At the DFT-HSE06 level, ScInS2 (P6_3/mmc) shows a formation energy of -1.47 eV per atom.
According to DFT-r2SCAN, Sr4CdHgP2As2 (Pm) has a formation energy of -1.01 eV per atom.